the gas-phase ion-pair formation e⁻ + Si2HCl5 → SiCl3SiHCl⁺ (rearranged) + Cl⁻ + e⁻, parent molecule: pentachlorodisilane by CCSD(T)//ωB97X-D3(BJ) (remark: not checked against measurements) -> thermochemical threshold at 0 K 8.61 eV
gas-phase dissociative electron attachment e⁻ + AlMe3(OH2) → AlMe3⁻ + H2O by B2GP-PLYP-D3(BJ)//ωB97X-D3(BJ) (remark: not checked against measurements) -> thermochemical threshold at 0 K 0.76 eV
the gas-phase ion-pair formation e⁻ + InBr2 → InBr⁺ + Br⁻ + e⁻ by PBE0-D3(BJ)//ωB97X-D3(BJ) (remark: not checked against measurements) -> thermochemical threshold at 0 K 7.42 eV
the gas-phase ion-pair formation e⁻ + ZnMe(iBu) → Zn(iBu)⁺ + CH3⁻ + e⁻ by ωB97M-V//ωB97X-D3(BJ) (remark: not checked against measurements) -> thermochemical threshold at 0 K 9.82 eV
gas-phase dissociative electron attachment e⁻ + GaMe(OSiH3) → Ga(OSiH3) + CH3⁻ by CCSD(T)//ωB97X-D3(BJ) (remark: not checked against measurements) -> thermochemical threshold at 0 K 0.69 eV
gas-phase Ru(CO)⁺ production via e⁻ + Ru(CO)(PF3) → Ru(CO)⁺ + PF3 + 2e⁻ by r2SCAN-D4//ωB97X-D3(BJ) (remark: not checked against measurements; a ground state's spin is unsure) -> thermochemical threshold at 0 K 9.63 eV
electron-impact cracking of IrF6 gas to IrF5⁺ + F + 2e⁻ by B2GP-PLYP-D3(BJ)//ωB97X-D3(BJ) (remark: not checked against measurements) -> thermochemical threshold at 0 K 15.02 eV
gas-phase dissociative ionization e⁻ + Hacac → CH3CCHC(O)CH3 + OH⁺ + 2 e⁻, parent molecule: acetylacetone (enol) by PBE0-D3(BJ)//ωB97X-D3(BJ) -> thermochemical threshold at 0 K 18.07 eV
gas-phase dissociative electron attachment e⁻ + GeMeCl → GeCl + CH3⁻ by PBE0-D3(BJ)//ωB97X-D3(BJ) (remark: not checked against measurements) -> thermochemical threshold at 0 K 2.73 eV
gas-phase Mn(CO)4⁺ production via e⁻ + Mn(CO)5 → Mn(CO)4⁺ + CO + 2e⁻ by r2SCAN-D4//ωB97X-D3(BJ) (remark: not checked against measurements; a ground state's spin is unsure) -> thermochemical threshold at 0 K 9.96 eV
ion-pair production in the gas phase (e + Ir(CO)2(NO) → CO⁺ + Ir(CO)(NO)⁻ + e) by CCSD(T)//ωB97X-D3(BJ) (remark: not checked against measurements; some of this molecule's thresholds have a large triples correction) -> thermochemical threshold at 0 K 14.04 eV
gas-phase dissociative electron attachment e⁻ + SiMe2(OMe)2 → SiMe2(OMe) + OCH3⁻ by PBE0-D3(BJ)//ωB97X-D3(BJ) (remark: not checked against measurements) -> thermochemical threshold at 0 K 3.50 eV
the gas-phase dissociative electron attachment e⁻ + AlMe(AsH3) → Al(AsH3) + CH3⁻ by CCSD(T)//ωB97X-D3(BJ) (remark: not checked against measurements) -> thermochemical threshold at 0 K 2.86 eV
gas-phase dissociative electron attachment e⁻ + HfMe(NMe2) → HfMe + NMe2⁻ by ωB97M-V//ωB97X-D3(BJ) (remark: not checked against measurements; the spin-orbit correction may lower a closed shell slightly too much) -> thermochemical threshold at 0 K 3.46 eV
dissociative electron attachment to gas-phase YOCl yielding Cl⁻ and YO by r2SCAN-D4//ωB97X-D3(BJ) (remark: not checked against measurements) -> thermochemical threshold at 0 K 1.18 eV
gas-phase ion-pair formation e⁻ + ZrCl4(PMe3) → ZrCl4⁻ + PMe3⁺ + e⁻ by PBE0-D3(BJ)//ωB97X-D3(BJ) (remark: not checked against measurements) -> thermochemical threshold at 0 K 7.10 eV
the gas-phase ion-pair formation e⁻ + TeOF4 → TeOF3⁺ + F⁻ + e⁻ by PBE0-D3(BJ)//ωB97X-D3(BJ) (remark: not checked against measurements; a ground state's spin is unsure) -> thermochemical threshold at 0 K 10.72 eV
ion-pair production in the gas phase (e + Ge(GeH3)Cl3 → GeH3⁺ + GeCl3⁻ + e) by PBE0-D3(BJ)//ωB97X-D3(BJ) (remark: not checked against measurements) -> thermochemical threshold at 0 K 7.10 eV
dissociative electron attachment to gas-phase IrI(CO)3 yielding I⁻ and Ir(CO)3 by r2SCAN-D4//ωB97X-D3(BJ) (remark: not checked against measurements) -> thermochemical threshold at 0 K -0.09 eV
gas-phase dissociative electron attachment e⁻ + SiH3CH2SiH2Me → SiH3CH2SiH2⁻ + CH3, parent molecule: 1,3-disilabutane by CCSD(T)//ωB97X-D3(BJ) (remark: not checked against measurements) -> thermochemical threshold at 0 K 2.33 eV
gas-phase dissociative electron attachment e⁻ + Se(SMe)2 → Se(SMe)⁻ + SMe by r2SCAN-D4//ωB97X-D3(BJ) (remark: not checked against measurements) -> thermochemical threshold at 0 K 0.33 eV
dissociative attachment of a free electron to InCl2(OCH2CF3) (gas phase, products InCl(OCH2CF3)⁻ and Cl) by B2GP-PLYP-D3(BJ)//ωB97X-D3(BJ) (remark: not checked against measurements) -> thermochemical threshold at 0 K 0.28 eV
gas-phase dissociative electron attachment e⁻ + ZrCl3(OiPr) → ZrCl2(OiPr) + Cl⁻ by r2SCAN-D4//ωB97X-D3(BJ) (remark: not checked against measurements) -> thermochemical threshold at 0 K 1.47 eV
dissociative attachment of a free electron to BiF4 (gas phase, products BiF3⁻ and F) by PBE0-D3(BJ)//ωB97X-D3(BJ) (remark: not checked against measurements) -> thermochemical threshold at 0 K -0.53 eV